Calculated properties

Formula	System	Theory	Remark	Shortest Hf–O bond length [Å]	Longest Hf–O bond length [Å]	Bond length d(Hf-F) [Å]	d(Hf–N_ads) [Å]
amorphous HfO2 with 6.7 F per nm²	surface Hf atom (bonded to 5 O and F, and to N of the adsorbate; 3.4 Å below the adsorbate-free surface's top heavy atom) beside intact adsorbed SiMe2(NMe2)2, coverage 0.84 per nm²	r²SCAN+rVV10	one small patch, and a learned potential made the glass; the surface is metastable, as it has a lower form	1.99	2.47	2.07	2.51